Relaxed structures from a DFT study of NF3 adsorbed on amorphous HfO2 with 6.7 F per nm²

They can include metastable forms and reference structures, such as a clean host or a free molecule. Learned potentials proposed many of the starting structures, and made any amorphous part.

A slab (F11H6Hf28NO55), relaxed in r2SCAN+rVV10 with the first 49 atoms held:
101
Lattice="11.0452 0 0 -0.3012 10.8186 0 0 0 30" pbc="T T F"
H 3.936 6.808 5
O 4.146 7.473 5.655
H 0.503 1.544 6.021
H 2.618 3.776 6.006
O 1.034 0.885 6.479
O 1.971 3.436 6.627
H 6.892 8.544 6.691
O 1.544 9.102 6.869
O 9.528 8.735 7.066
Hf 3.057 7.979 7.209
H 4.377 10.627 7.22
O 2.018 6.307 7.3
O 4.565 9.685 7.311
O 6.901 8.257 7.61
Hf -0.088 9.996 7.559
O 10.165 4.413 7.75
Hf 2.333 1.742 7.914
O 4.261 1.958 7.916
Hf 1.026 4.792 7.981
H 6.879 6.044 7.958
O 9.872 0.572 8.287
O 6.962 5.309 8.578
O 7.571 2.533 8.751
Hf 8.725 8.243 8.782
O 1.72 0.124 8.932
Hf 5.617 9.168 9.042
O 1.548 3.061 9.13
Hf 8.717 4.309 9.109
O 3.958 7.954 9.117
Hf 5.618 2.347 9.356
O 9.403 6.454 9.389
O 10.53 9.066 9.431
O 5.564 0.263 9.567
Hf 8.797 1.012 9.78
O 7.66 9.826 9.836
O 0.983 5.385 9.872
O 5.046 4.194 9.951
O 6.887 7.56 9.973
O 9.74 2.813 10.215
Hf 6.206 5.764 10.69
O 1.466 8.172 10.661
Hf 0.733 10.249 10.7
Hf -0.152 6.857 10.828
Hf 0.517 3.438 10.92
O 7.726 4.499 10.956
O 4.279 2.079 11.061
O 6.846 1.814 11.203
Hf 3.387 7.977 11.179
O 5.192 9.052 11.168
O 9.948 0.184 11.263
O 0.976 1.496 11.355
O 4.18 6.145 11.36
O 10.3 5.041 11.614
O 2.766 10.189 11.582
Hf 5.167 0.324 11.652
Hf 4.037 3.959 11.817
O 9.403 8.116 11.825
Hf 7.387 8.711 11.751
O 2.051 4.094 12.189
O 6.855 6.842 12.387
O 6.704 10.46 12.541
Hf 7.389 3.185 12.6
O 5.777 4.403 12.658
O 0.408 9.889 12.732
O 0.404 6.85 12.936
Hf 10.733 1.059 12.996
O 2.978 8.084 13.235
O 8.799 1.785 13.319
O -0.041 3.14 13.255
O 4.434 0.12 13.543
O 3.801 2.726 13.539
Hf 10.307 5.125 13.601
O 8.314 4.74 13.734
Hf 10.121 8.608 13.776
Hf 2.221 10.103 13.753
O 7.862 8.652 13.931
O 1.532 1.173 14.031
O 6.411 1.92 13.985
Hf 1.923 3.294 14.127
Hf 7.787 0.262 14.211
Hf 7.494 6.597 14.238
O 9.507 10.511 14.345
O 3.324 5.154 14.378
Hf 1.914 6.849 14.406
O 9.488 6.81 14.629
O 0.862 5.02 14.845
F 5.487 7.106 14.783
Hf 4.631 1.591 14.916
O 0.957 8.602 14.866
F 3.345 0.006 15.638
F 6.336 0.159 15.694
F 5.234 3.496 15.805
Hf 4.645 5.477 15.778
F 2.881 2.631 15.867
F 6.797 5.532 15.91
F 3.184 7.038 16.053
N 8.319 2.998 16.222
F 9.568 3.592 16.21
F 8.702 1.604 16.254
F 7.927 3.184 17.497
F 4.247 5.269 17.618

A slab (F11H6Hf28NO55), relaxed in r2SCAN+rVV10 with the first 49 atoms held:
101
Lattice="11.0452 0 0 -0.3012 10.8186 0 0 0 30" pbc="T T F"
H 3.936 6.808 5
O 4.146 7.473 5.655
H 0.503 1.544 6.021
H 2.618 3.776 6.006
O 1.034 0.885 6.479
O 1.971 3.436 6.627
H 6.892 8.544 6.691
O 1.544 9.102 6.869
O 9.528 8.735 7.066
Hf 3.057 7.979 7.209
H 4.377 10.627 7.22
O 2.018 6.307 7.3
O 4.565 9.685 7.311
O 6.901 8.257 7.61
Hf -0.088 9.996 7.559
O 10.165 4.413 7.75
Hf 2.333 1.742 7.914
O 4.261 1.958 7.916
Hf 1.026 4.792 7.981
H 6.879 6.044 7.958
O 9.872 0.572 8.287
O 6.962 5.309 8.578
O 7.571 2.533 8.751
Hf 8.725 8.243 8.782
O 1.72 0.124 8.932
Hf 5.617 9.168 9.042
O 1.548 3.061 9.13
Hf 8.717 4.309 9.109
O 3.958 7.954 9.117
Hf 5.618 2.347 9.356
O 9.403 6.454 9.389
O 10.53 9.066 9.431
O 5.564 0.263 9.567
Hf 8.797 1.012 9.78
O 7.66 9.826 9.836
O 0.983 5.385 9.872
O 5.046 4.194 9.951
O 6.887 7.56 9.973
O 9.74 2.813 10.215
Hf 6.206 5.764 10.69
O 1.466 8.172 10.661
Hf 0.733 10.249 10.7
Hf -0.152 6.857 10.828
Hf 0.517 3.438 10.92
O 7.726 4.499 10.956
O 4.279 2.079 11.061
O 6.846 1.814 11.203
Hf 3.387 7.977 11.179
O 5.192 9.052 11.168
O 9.948 0.184 11.267
O 0.977 1.497 11.352
O 4.183 6.146 11.362
O 10.297 5.043 11.611
O 2.774 10.198 11.584
Hf 5.152 0.318 11.651
Hf 7.391 8.706 11.739
Hf 4.037 3.96 11.815
O 9.408 8.12 11.817
O 2.051 4.099 12.184
O 6.864 6.837 12.387
O 6.701 10.457 12.507
Hf 7.388 3.175 12.613
O 5.777 4.394 12.658
O 0.416 9.897 12.73
O 0.402 6.856 12.932
Hf 10.738 1.065 12.997
O -0.042 3.147 13.249
O 2.972 8.094 13.232
O 8.804 1.78 13.33
O 3.795 2.736 13.544
O 4.449 0.124 13.561
Hf 10.299 5.13 13.596
O 8.311 4.738 13.756
Hf 10.13 8.616 13.769
Hf 2.227 10.114 13.759
O 7.869 8.673 13.915
O 1.535 1.182 14.029
O 6.423 1.901 14.022
Hf 1.918 3.307 14.125
Hf 7.804 0.212 14.177
Hf 7.497 6.605 14.242
O 3.312 5.187 14.368
Hf 1.905 6.858 14.4
O 9.527 10.516 14.358
O 9.488 6.824 14.619
F 5.479 7.141 14.744
O 0.849 5.026 14.843
Hf 4.637 1.617 14.926
O 0.954 8.615 14.864
F 3.336 0.017 15.641
F 6.507 0.056 15.718
F 5.225 3.572 15.732
Hf 4.636 5.53 15.765
F 2.863 2.665 15.867
F 6.781 5.6 15.926
F 3.175 7.077 16.048
N 4.99 1.482 17.514
F 4.236 5.286 17.604
F 6.242 1.896 17.901
F 4.884 0.251 18.083
F 4.169 2.249 18.275

A slab (F11H6Hf28NO55), relaxed in r2SCAN+rVV10 with the first 49 atoms held:
101
Lattice="11.0452 0 0 -0.3012 10.8186 0 0 0 30" pbc="T T F"
H 3.936 6.808 5
O 4.146 7.473 5.655
H 0.503 1.544 6.021
H 2.618 3.776 6.006
O 1.034 0.885 6.479
O 1.971 3.436 6.627
H 6.892 8.544 6.691
O 1.544 9.102 6.869
O 9.528 8.735 7.066
Hf 3.057 7.979 7.209
H 4.377 10.627 7.22
O 2.018 6.307 7.3
O 4.565 9.685 7.311
O 6.901 8.257 7.61
Hf -0.088 9.996 7.559
O 10.165 4.413 7.75
Hf 2.333 1.742 7.914
O 4.261 1.958 7.916
Hf 1.026 4.792 7.981
H 6.879 6.044 7.958
O 9.872 0.572 8.287
O 6.962 5.309 8.578
O 7.571 2.533 8.751
Hf 8.725 8.243 8.782
O 1.72 0.124 8.932
Hf 5.617 9.168 9.042
O 1.548 3.061 9.13
Hf 8.717 4.309 9.109
O 3.958 7.954 9.117
Hf 5.618 2.347 9.356
O 9.403 6.454 9.389
O 10.53 9.066 9.431
O 5.564 0.263 9.567
Hf 8.797 1.012 9.78
O 7.66 9.826 9.836
O 0.983 5.385 9.872
O 5.046 4.194 9.951
O 6.887 7.56 9.973
O 9.74 2.813 10.215
Hf 6.206 5.764 10.69
O 1.466 8.172 10.661
Hf 0.733 10.249 10.7
Hf -0.152 6.857 10.828
Hf 0.517 3.438 10.92
O 7.726 4.499 10.956
O 4.279 2.079 11.061
O 6.846 1.814 11.203
Hf 3.387 7.977 11.179
O 5.192 9.052 11.168
O 9.954 0.189 11.234
O 0.977 1.49 11.345
O 4.184 6.145 11.359
O 10.276 5.047 11.584
O 2.778 10.17 11.559
Hf 5.199 0.32 11.664
Hf 7.365 8.712 11.743
Hf 4.027 3.953 11.813
O 9.373 8.135 11.855
O 2.043 4.121 12.173
O 6.872 6.866 12.448
Hf 7.368 3.194 12.617
O 5.769 4.415 12.646
O 0.438 9.865 12.702
O 6.691 10.408 12.668
O 0.433 6.836 12.906
Hf 10.697 1.041 12.967
O -0.061 3.135 13.187
O 2.983 8.073 13.241
O 8.788 1.829 13.398
O 4.377 0.172 13.508
O 3.764 2.749 13.548
Hf 10.281 5.125 13.562
Hf 2.23 10.092 13.714
O 8.325 4.673 13.782
Hf 10.222 8.584 13.763
O 1.479 1.147 13.998
F 7.706 8.596 14.007
O 6.367 2 14.06
Hf 1.868 3.278 14.099
O 9.408 10.392 14.112
Hf 7.734 0.414 14.356
O 3.258 5.106 14.424
Hf 7.441 6.462 14.367
Hf 1.929 6.802 14.391
O 9.441 6.823 14.501
O 0.804 5.005 14.824
F 5.38 6.951 14.801
O 0.953 8.569 14.856
Hf 4.531 1.583 14.956
F 2.955 10.783 15.614
F 5.969 0.165 15.65
F 6.603 5.066 15.661
F 2.697 2.562 15.853
Hf 4.571 5.384 15.852
F 4.969 3.349 16.061
F 3.1 6.977 16.095
F 8.355 0.098 16.265
F 7.467 7.379 16.256
N 7.478 9.12 17.279
O 6.442 9.285 17.552
F 4.343 5.419 17.741

A slab (F11H6Hf28NO55), relaxed in r2SCAN+rVV10 with the first 49 atoms held:
101
Lattice="11.0452 0 0 -0.3012 10.8186 0 0 0 30" pbc="T T F"
H 3.936 6.808 5
O 4.146 7.473 5.655
H 0.503 1.544 6.021
H 2.618 3.776 6.006
O 1.034 0.885 6.479
O 1.971 3.436 6.627
H 6.892 8.544 6.691
O 1.544 9.102 6.869
O 9.528 8.735 7.066
Hf 3.057 7.979 7.209
H 4.377 10.627 7.22
O 2.018 6.307 7.3
O 4.565 9.685 7.311
O 6.901 8.257 7.61
Hf -0.088 9.996 7.559
O 10.165 4.413 7.75
Hf 2.333 1.742 7.914
O 4.261 1.958 7.916
Hf 1.026 4.792 7.981
H 6.879 6.044 7.958
O 9.872 0.572 8.287
O 6.962 5.309 8.578
O 7.571 2.533 8.751
Hf 8.725 8.243 8.782
O 1.72 0.124 8.932
Hf 5.617 9.168 9.042
O 1.548 3.061 9.13
Hf 8.717 4.309 9.109
O 3.958 7.954 9.117
Hf 5.618 2.347 9.356
O 9.403 6.454 9.389
O 10.53 9.066 9.431
O 5.564 0.263 9.567
Hf 8.797 1.012 9.78
O 7.66 9.826 9.836
O 0.983 5.385 9.872
O 5.046 4.194 9.951
O 6.887 7.56 9.973
O 9.74 2.813 10.215
Hf 6.206 5.764 10.69
O 1.466 8.172 10.661
Hf 0.733 10.249 10.7
Hf -0.152 6.857 10.828
Hf 0.517 3.438 10.92
O 7.726 4.499 10.956
O 4.279 2.079 11.061
O 6.846 1.814 11.203
Hf 3.387 7.977 11.179
O 5.192 9.052 11.168
O 9.967 0.176 11.231
O 0.977 1.494 11.354
O 4.193 6.154 11.369
O 10.286 5.05 11.605
O 2.777 10.178 11.557
Hf 5.201 0.319 11.676
Hf 7.381 8.747 11.713
Hf 4.044 3.944 11.851
O 9.377 8.143 11.881
O 2.057 4.112 12.177
O 6.902 6.87 12.384
Hf 7.377 3.167 12.596
O 6.728 10.411 12.621
O 5.805 4.461 12.672
O 0.432 9.881 12.723
O 0.414 6.842 12.931
Hf 10.715 1.045 12.972
O -0.036 3.14 13.21
O 2.967 8.101 13.238
O 8.814 1.819 13.28
O 4.372 0.221 13.504
O 3.791 2.765 13.567
Hf 10.317 5.105 13.587
Hf 2.255 10.129 13.723
O 8.337 4.636 13.796
Hf 10.231 8.587 13.793
O 1.49 1.171 14.027
O 6.411 1.982 14.047
Hf 1.926 3.266 14.121
F 7.703 8.543 14.091
Hf 7.45 6.401 14.217
O 9.421 10.397 14.213
Hf 7.787 0.42 14.352
O 3.298 5.217 14.393
Hf 1.93 6.829 14.395
O 9.401 6.807 14.548
F 5.475 7.066 14.715
O 0.839 5.013 14.84
O 0.929 8.574 14.881
Hf 4.642 1.577 15.032
F 5.811 10.673 15.379
F 5.191 3.655 15.645
F 2.977 10.771 15.599
Hf 4.601 5.549 15.816
F 2.842 2.638 15.873
F 6.77 5.581 15.999
F 3.137 7.091 16.081
F 8.308 1.123 16.185
F 5.197 1.549 17.034
N 6.961 2.287 17.383
F 4.254 5.309 17.671
O 7.2 1.992 18.403
